1. Ni(acac) adsorbed on Al/Ni-terminated NiAl(110) precovered with 12.8 Al per nm², 0.94 nm² cell, acac: acetylacetonate: rev-vdW-DF2 (remark: an adsorbed state may be short-lived) nearest-neighbour Ni_ads–Al_surf distance 2.33 Å, nearest-neighbour O_ads–Al_surf distance 1.77 Å, d_Ni–C of the adsorbed species 2.13 Å, longest C-C bond length in the adsorbate 1.53 Å, longest carbon-oxygen bond length in the adsorbate 1.42 Å